Calculated properties

GeHfO3 (space group R3m)
functional: rev-vdW-DF2
calculated widest gap in the density of states around E_F: 3.616 eV
calculated HOMO-LUMO energy gap ΔE_HL: 3.616 eV